First-principles data

r2SCAN run on cubic Ca5B3N6 [#229] finished: plasma frequency = 1.94 eV, rms Fermi velocity = 2.23 ×10⁵ m/s, resistivity times mean free path = 32.6 ×10⁻¹⁶ Ω m²
r2SCAN+U shifted to the HSE06 gap run on monoclinic InGaTiF6 [#5] finished: onset of direct absorption at 1 per μm = 3.04 eV, calculated onset above band gap = 0.19 eV, onset of direct absorption at 10 per μm = 3.20 eV, direct absorption at 589 nm = 0.00 per μm, efficiency of an ideal solar cell 0.5 μm thick by direct absorption = 3.8 %
r2SCAN run on Ca2PdGa6 [P-3m1] finished: elastic constant (C11) = 102 GPa, elastic constant (C12) = 42.5 GPa, elastic constant (C13) = 61.5 GPa, elastic constant (C33) = 98.9 GPa, elastic constant (C44) = 30.6 GPa, elastic constant (C14) = -0.6 GPa
r2SCAN run on hexagonal BaAg2Al3 [#191] finished: bulk modulus = 68 GPa
r2SCAN run on tetragonal Sc2Pd9Zn [#123] finished: plasma frequency = 4.00 eV, rms Fermi velocity = 3.50 ×10⁵ m/s, resistivity times mean free path = 12.7 ×10⁻¹⁶ Ω m², lowest plasma frequency = 2.89 eV, highest plasma frequency = 4.45 eV, resistivity times mean free path along best axis = 10.7 ×10⁻¹⁶ Ω m²
r2SCAN run on orthorhombic Zr3Rh4Cu [#47] finished: interband ε2 (0.5 eV) = 27, interband ε2 (0.75 eV) = 28, interband ε2 (1 eV) = 28, interband ε2 (1.25 eV) = 22, interband ε2 (1.5 eV) = 22, interband ε2 (2 eV) = 22
r2SCAN+rVV10 shifted to the HSE06 gap run on monoclinic C2H5ClCuO4 [#14] finished: onset of direct absorption at 1 per μm = 3.98 eV, calculated onset above band gap = 0.08 eV, onset of direct absorption at 10 per μm = 4.84 eV, direct absorption at 589 nm = 0.00 per μm, efficiency of an ideal solar cell 0.5 μm thick by direct absorption = 0.0 %
r2SCAN run on tetragonal ordered TaW0.2Mo0.8 [#123] finished: elastic constant (C11) = 395 GPa, elastic constant (C12) = 169 GPa, elastic constant (C13) = 169 GPa, elastic constant (C33) = 389 GPa, elastic constant (C44) = 60.7 GPa, elastic constant (C66) = 62.2 GPa
r2SCAN+U shifted to the HSE06 gap run on AcBiCr2O6 [R3] finished: onset of direct absorption at 1 per μm = 3.98 eV, calculated onset above band gap = 0.29 eV, onset of direct absorption at 10 per μm = 4.21 eV, direct absorption at 589 nm = 0.00 per μm, efficiency of an ideal solar cell 0.5 μm thick by direct absorption = 0.1 %
r2SCAN+U run on Sr2FeRuO6 [Fm-3m] finished: electrons per atom (filled shells, Fe 3d) = 5.6, band centre from the valence band top (filled shells, Fe 3d) = -5.99 eV, electrons per atom (filled shells, Ru 4d) = 5.5, band centre from the valence band top (filled shells, Ru 4d) = -4.33 eV, electrons per atom (filled shells, O 2p) = 5.1, band centre from the valence band top (filled shells, O 2p) = -2.90 eV
r2SCAN+U run on orthorhombic Sr2Pb2YCu3O8 [#53] finished: volume = 14 Å³/atom
r2SCAN run on tetragonal Co2PtSi2 [#127] finished: mean Bader basin volume (Co) = 10.7 Å³, mean Bader basin volume (Pt) = 17.0 Å³, mean Bader basin volume (Si) = 9.9 Å³
r2SCAN+rVV10 shifted to the HSE06 gap run on triclinic C10H7Br2NO3S [#2] finished: refractive index at long wavelengths = 1.84, electronic permittivity = 3.38, refractive index at 589 nm = 1.90, birefringence at long wavelengths = 0.439, birefringence at 589 nm = 0.494, Abbe number = 16
r2SCAN run on rhombohedral NaLi2IrCl6 [#146] finished: electron mass (in the ab plane) = 6.1 m_e, electron mass (along c) = 4.0 m_e
r2SCAN run on tetragonal MgPdPtZn [#119] finished: width of hyperbolic range = 0.00 eV, mean interband ε2 from 800 to 2500 nm = 24
r2SCAN run on tetragonal SrLa2Cu2 [#127] finished: wavelength (dip in reflectance) = 390 nm, reflectance (dip in reflectance) = 35 %
r2SCAN run on trigonal LaBiO2S [#156] finished: nearest neighbours (Bi–O) = 2.33 Å, nearest neighbours (La–O) = 2.41 Å, nearest neighbours (Bi–S) = 3.01 Å
HSE06 run on cubic struvite analogue CsMgAsO4·6H2O finished: calculated band gap = 6.2 eV
r2SCAN run on orthorhombic PbCuScSe2S [#63] finished: hole mass (along a) = 0.49 m_e, hole mass (along c) = 1.6 m_e, hole mass (along b) = 2.5 m_e
r2SCAN run on cubic ordered CaIn0.5Al0.5 [#225] finished: states at the Fermi level per eV per atom of its element (Ca 3d) = 0.33, states at the Fermi level per eV per atom of its element (In 5s) = 0.053, states at the Fermi level per eV per atom of its element (In 5p) = 0.39, states at the Fermi level per eV per atom of its element (Al 3p) = 0.54
r2SCAN run on Co3Ni2Ga3 [Pm] finished: electrons per atom (filled shells, Ga 4p) = 2.6, band centre from the Fermi level (filled shells, Ga 4p) = -4.54 eV
r2SCAN+rVV10 run on trigonal CsMgAsCl6 [#149] finished: field gradient Vzz (Cl) = 11.6 ×10²¹ V/m², field gradient's asymmetry (Cl) = 0.62, quadrupole coupling size (Cl) = 22.9 MHz, highest NQR line (Cl) = 12.1 MHz
r2SCAN+rVV10 run on hexagonal Eu5Bi3 [#193] finished: formation energy = -1.1 eV/atom
r2SCAN run on Cu5Si [Cmmm] finished: volume = 12 Å³/atom
r2SCAN run on monoclinic HfZr2Co2Pd2As4 [#6] finished: states at the Fermi level per eV per atom of its element (Hf 5d) = 0.29, states at the Fermi level per eV per atom of its element (Zr 4d) = 0.46, states at the Fermi level per eV per atom of its element (Co 3d) = 0.69, states at the Fermi level per eV per atom of its element (Pd 4d) = 0.13, states at the Fermi level per eV per atom of its element (As 4s) = 0.007, states at the Fermi level per eV per atom of its element (As 4p) = 0.13
r2SCAN+rVV10 run on monoclinic LiPaCl6 [#12] finished: mean Bader basin volume (Li) = 3.7 Å³, mean Bader basin volume (Pa) = 17.5 Å³, mean Bader basin volume (Cl) = 31.4 Å³
r2SCAN run on tetragonal Sr2CoAsN [#123] finished: formation energy = -0.8 eV/atom
r2SCAN+rVV10 run on Ta2MoTe6 [C2/m] finished: quadrupole coupling size (Mo) = 5.28 MHz, highest NQR line (Mo) = 1.51 MHz
r2SCAN run on hexagonal Zr4AlC2P [#187] finished: bulk modulus = 147 GPa
r2SCAN+U run on Li4Cr2Sn3V3O16 [P1] finished: nearest neighbours (Li–O) = 1.74 Å, nearest neighbours (V–O) = 1.81 Å, nearest neighbours (Cr–O) = 2.01 Å, nearest neighbours (Sn–O) = 2.02 Å
r2SCAN+U run on CdNpVO6 [C2/c] finished: volume = 14 Å³/atom
r2SCAN run on Ca3Au3Zn [C2/m] finished: mean Bader basin volume (Ca) = 14.8 Å³, mean Bader basin volume (Au) = 34.6 Å³, mean Bader basin volume (Zn) = 18.4 Å³